SmZnGa [P63/mmc]; r²SCAN; C11: 176 GPa; C12: 38.0 GPa; C13: 47.0 GPa; C33: 97.6 GPa; C44: 66.8 GPa